Task: estimate the DFT-PBEsol result for Pb6CdSTe6 [R3m, #160].
Answer: bulk modulus B 48 GPa

Task: estimate the MACE-MPA-0 (machine-learned potential) result for InGaNAs [P3m1, #156].
Answer: bulk modulus B 80 GPa

Q: What does SevenNet-0 (machine-learned potential) give for Sc2SnN [R-3m]?
A: The bulk modulus B is 137 GPa.

Task: estimate the DFT-PBEsol result for K2VCl3F [Immm, #71] (remark: not the ground state).
Answer: bulk modulus B 33 GPa